Simulation summary

PBEsol gives a neutral antimony vacancy (5-fold site) in La2PdNi4Sb3 (No. 115) (30-atom cell) a mean density of states in a window of roughly ±0.4 eV centred on E_F of 0.723 states/eV per atom.